First-principles data

According to r2SCAN+rVV10 on rescaled rev-vdW-DF2 geometries, Nb substituting for one Ni atom at a depth of 0.3 Å in Ni/Si-terminated NiSi(111) (axes b < a < c, Nb relaxes off the site) (remark: the same calculation in rev-vdW-DF2 missed its lab check on pure metals) has a substitution energy (Nb taken from solid Nb, Ni returned to ferromagnetic solid Ni) of 0.81 eV and a segregation energy (from the like site 4.0 Å deep, negative if this site is favored) of -0.98 eV.